crystal & space group & case & functional & remark & surface formation energy [J/m2] \\
\hline
Ti$_5$VIr$_6$ & Immm & (001) surface plane, film 18.2 angstroms in thickness & PET-OMat-S (machine-learned potential) & - & 2.40 \\
CoPt$_3$ & R$\bar{3}$m & (11$\bar{2}$0) surface plane, film 8.2 angstroms in thickness & optB88-vdW & doubtful: it includes the strain energy of another functional's geometry & 2.36 \\
Cs$_2$SiH$_6$ & Fm$\bar{3}$m & (110) surface plane, film 8.9 angstroms in thickness & DFT-LDA & doubtful: it includes the strain energy of another functional's geometry & 0.34 \\
MgAu$_6$Zn$_5$ & Immm & (001) surface plane, film 6.6 angstroms in thickness & SevenNet-l3i5 (machine-learned potential) & - & 0.67 \\
W$_2$P$_3$ & C2/m & (001) surface plane, film 7.6 angstroms in thickness & PET-OMAD-S (machine-learned potential) & - & 1.90 \\
ScZrSe & P4/nmm & (100) surface plane, film 11.3 angstroms in thickness & r2SCAN meta-GGA & - & 1.33 \\
Ti5In & P-62m & (10-10) surface, 13.1 Å film & r2SCAN+SOC & doubtful: it includes the strain energy of another functional's geometry & 2.23 \\
Ti$_4$CoGe$_3$ & I4/mcm & (101) surface plane, film 6.6 angstroms in thickness & DFT (PBEsol) & - & 2.00 \\